Simulation summary

[r2SCAN-L] Ag4Ta (I4/m): formation energy = 0.42 eV per atom